First-principles data

[DFT-r2SCAN] Ba2Hf3O9Sr (P4/mmm), under 1.5 GPa pressure: volume = 14 Å³ per atom
[HSE06+D3] C9H6FNO3Te (P-1): volume = 11 Å³ per atom
[vdW-DF-cx] RuS4Sr2 (I4/mmm), under 1 GPa pressure: volume = 22 Å³ per atom
[DFT-HSE06] Ag2CaSi2 (I4/mmm), (100) in-plane biaxial strain of +2.4%: volume = 20 Å³ per atom
[DFT-PBEsol] Ag2Pt2Ga (Immm): volume = 17 Å³ per atom
[DFT-PBEsol] Au4La2Pd3 (Fmmm): volume = 19 Å³ per atom
[DFT-PBEsol] NaSrSb (P63/mmc), +0.5% uniaxial strain along [1-100]: volume = 31 Å³ per atom
[DFT-r2SCAN] NbGeO4 (Cmmm), -1% biaxial strain in the (001) plane: volume = 10 Å³ per atom